compound, space group, system, method, average nearest-neighbor distance ⟨dNN⟩ [Å], ⟨d⟩ from the Sn site to its 6 NNs [Å]
tetragonal Sn3SSe2, I4/mmm, on the lattice of Ge3SSe2, PBEsol, 2.709, 2.747